Calculated properties

optB86b-vdW run on 5-layer stack of InSe in AbbA BccB AbbA BccB CaaC stacking, anion positions in capital letters, lowest atomic plane first (remark: not checked against measurements) finished: a (fixed at the monolayer value) = 4.022 Å, change in electrostatic potential from the bottom vacuum to the top vacuum = -13.8 mV, out-of-plane polarization P_2D (positive upward) = -0.122 pC/m